DFT results

Compound	Space group	Case	Theory	Remark	Result
BeZnSi$_{2}$As$_{4}$	I$\bar{4}$	P dopant on a Si site (P$_\text{Si}$), Wyck. 2d, x/a = 0, y/b = 0.5, z/c = 0.75	r2SCAN with HSE06 band edges	-	zero-phonon line for hole capture in charge state 0 1.35 eV; lattice reorganization energy λ (h⁺ capture, initial q = 0) 0.19 eV; avg. phonon energy (h⁺ capture at q = 0) 29 meV; Huang–Rhys factor S (lower bound, hole capture, q = 0) 6.6; classical activation barrier to radiationless hole capture at a centre of charge 0 1.72 eV; PL band maximum ħω_max for radiative capture of a VBM hole in charge state 0 1.16 eV
Rh2O3(II)-type Ga$_{2}$O$_{3}$	-	O self-interstitial (O$_\text{i}$)	r2SCAN with HSE06 band edges	-	ZPL energy for electron capture by the +1 charge state 3.05 eV; relaxation energy E$_{rel}$ (electron capture, initial charge +1) 1.06 eV; mean phonon energy ħω for electron capture at q = +1 74 meV; Huang–Rhys factor (lower bound) for electron capture in the +1 charge state 14.4; classical energy barrier to non-radiative electron capture by the defect in charge state +1 0.94 eV; vertical emission energy for radiative electron capture by the +1 state 1.99 eV
Ni$_{2}$Sc$_{2}$O$_{7}$	Fd$\bar{3}$m	Ni-on-Sc antisite (Ni$_\text{Sc}$)	r2SCAN with HSE06 band edges	-	ZPL energy for electron capture by the +1 charge state 1.30 eV; relaxation energy E$_{rel}$ (electron capture, initial charge +1) 0.26 eV; mean phonon energy ħω for electron capture at q = +1 65 meV; Huang–Rhys factor (lower bound) for electron capture in the +1 charge state 4.0; classical energy barrier to non-radiative electron capture by the defect in charge state +1 1.03 eV; vertical emission energy for radiative electron capture by the +1 state 1.04 eV
LaHPo	P-6m2	Ti on La's site	r2SCAN with HSE06 band edges	-	zero-phonon line for hole capture in charge state 0 1.42 eV; lattice reorganization energy λ (h⁺ capture, initial q = 0) 0.65 eV; avg. phonon energy (h⁺ capture at q = 0) 40 meV; Huang–Rhys factor S (lower bound, hole capture, q = 0) 16.4; classical activation barrier to radiationless hole capture at a centre of charge 0 0.22 eV; PL band maximum ħω_max for radiative capture of a VBM hole in charge state 0 0.77 eV
Ba$_{13}$Sn$_{8}$Si$_{6}$As$_{22}$	I$\bar{4}$2m	As-on-Si antisite (As$_\text{Si}$), Wyck. 4d, x/a = 0, y/b = 0.5, z/c = 0.25	r2SCAN+rVV10 with HSE06 band edges	-	zero-phonon line for hole capture in charge state 0 0.90 eV; lattice reorganization energy λ (h⁺ capture, initial q = 0) 0.17 eV; avg. phonon energy (h⁺ capture at q = 0) 19 meV; Huang–Rhys factor S (lower bound, hole capture, q = 0) 9.1; classical activation barrier to radiationless hole capture at a centre of charge 0 0.76 eV; PL band maximum ħω_max for radiative capture of a VBM hole in charge state 0 0.72 eV
Sr2CaMoO6	P21/c	Mo vacancy	r2SCAN with HSE06 band edges	-	ZPL energy for electron capture by the +1 charge state 1.97 eV; relaxation energy E$_{rel}$ (electron capture, initial charge +1) 1.00 eV; mean phonon energy ħω for electron capture at q = +1 54 meV; classical energy barrier to non-radiative electron capture by the defect in charge state +1 0.24 eV; vertical emission energy for radiative electron capture by the +1 state 0.97 eV; PL FWHM (300 K, electron capture, initial charge +1) 0.62 eV
Mg3WN4	Pmn21	Mg vacancy, site 2a at 0 0.16 0	r2SCAN with HSE06 band edges	-	ZPL energy for electron capture by the -1 charge state 3.21 eV; relaxation energy E$_{rel}$ (electron capture, initial charge -1) 0.43 eV; mean phonon energy ħω for electron capture at q = -1 76 meV; Huang–Rhys factor (lower bound) for electron capture in the -1 charge state 5.6; classical energy barrier to non-radiative electron capture by the defect in charge state -1 4.54 eV; vertical emission energy for radiative electron capture by the -1 state 2.78 eV
double perovskite Sr$_{2}$MgMoO$_{6}$	I4/m	interstitial H (H$_\text{i}$)	r2SCAN with HSE06 band edges	further charges may be stable	zero-phonon line for hole capture in charge state 0 2.89 eV; lattice reorganization energy λ (h⁺ capture, initial q = 0) 0.84 eV; avg. phonon energy (h⁺ capture at q = 0) 83 meV; Huang–Rhys factor S (lower bound, hole capture, q = 0) 10.2; classical activation barrier to radiationless hole capture at a centre of charge 0 1.24 eV; PL band maximum ħω_max for radiative capture of a VBM hole in charge state 0 2.04 eV